Simulation summary

WTaSeTe3 [Pm] / PBE+D3(BJ) / avg. NN distance at the Ta site (8 neighbors): 2.804 angstrom
TaP2 [C2/m] / GGA-PBEsol / avg. NN distance at the Ta site (8 neighbors): 2.579 angstrom
TiTa7 [P2/m] / r²SCAN / avg. NN distance at the Ta site (8 neighbors): 2.859 angstrom
W4Ta3 [C2/m] / GGA-PBEsol / avg. NN distance at the Ta site (8 neighbors): 2.774 angstrom